Calculated properties

LaPdGa2Si in No. 44, (100) facet, thickness t = 12.5 Å / TASK / vacuum work function: 3.60 eV
V3Mo in No. 63, (110) facet, thickness t = 14.6 Å / DFT-PBEsol / vacuum work function: 4.15 eV
half-Heusler LuPtSb in F-43m, (110) surface, 6.8 Å film / DFT-PBEsol / vacuum work function: 4.02 eV
Zr5Rh4Cu in No. 123, (110) facet, thickness t = 4.6 Å / AM05 / vacuum work function: 3.15 eV
Hf2Ta3, (001)-oriented film, slab thickness ca. 9 Å, Miller indices {433} referred to the underlying cubic lattice / WC / vacuum work function: 3.48 eV
TiVRuSn in No. 216, (110) facet, thickness t = 6.7 Å / DFT-PBEsol / vacuum work function: 4.38 eV
LaIr2GaGe in No. 129, (100) facet, thickness t = 8.4 Å / DFT (r2SCAN) / vacuum work function: 3.83 eV
TiNb10 in C2/m, (001) surface, 18.5 Å film / MS-PBEl / vacuum work function: 3.59 eV
Mg2Pd in No. 140, (100) facet, thickness t = 12.6 Å / DFT-PBEsol / vacuum work function: 3.40 eV
Cu2In2Sb in No. 12, (010) facet, thickness t = 11.5 Å / DFT-PBEsol / vacuum work function: 4.42 eV
RhNi3, (100)-oriented film, ~8 Å thick ({0001} of the parent hexagonal lattice), outermost Ni replaced by Pd / MGGAC / vacuum work function: 5.15 eV
Ta2NbMo5 in No. 139, (100) facet, thickness t = 11.2 Å / hybrid DFT (HSE06) / vacuum work function: 4.59 eV
Cr2AlC in No. 166, (11-20) facet, thickness t = 7.0 Å / HSE12s (remark: doubtful) / vacuum work function: 3.89 eV
BaAgGa3 in No. 107, (100) facet, thickness t = 9.0 Å / DFT (LDA) / vacuum work function: 3.27 eV
Y2FeC2 in No. 12, (010) facet, thickness t = 10.0 Å / r2SCAN+rVV10 / vacuum work function: 3.55 eV
WCr in No. 221, (110) facet, thickness t = 10.6 Å / hybrid DFT (HSE06) / vacuum work function: 4.98 eV
Ba2PtCu in No. 160, (11-20) facet, thickness t = 8.9 Å / vdW-DF3-opt2 / vacuum work function: 2.86 eV
Zr3As2, (001)-oriented film, ~10 Å thick / WC / vacuum work function: 3.49 eV
SrCuGe in No. 109, (100) facet, thickness t = 8.6 Å / DFT (r2SCAN) / vacuum work function: 3.14 eV
BiSb3Te6 in No. 44, (100) facet, thickness t = 8.7 Å / hybrid DFT (HSE06) / vacuum work function: 4.37 eV
TiNbMo4Ru2 in No. 166, (10-10) facet, thickness t = 5.1 Å / DFT (r2SCAN) / vacuum work function: 3.95 eV
Sr2CuSi in No. 160, (11-20) facet, thickness t = 6.2 Å / MS-B86bl / vacuum work function: 2.63 eV
ZrTiN in Pmmn, (010) surface, 10.3 Å film / HISS / vacuum work function: 2.99 eV
LaFeSi3 in No. 107, (100) facet, thickness t = 6.2 Å / r2SCAN+rVV10 (remark: doubtful: the cells may be in different spin or electronic states, so their differences needn't come from the stated change) / vacuum work function: 3.90 eV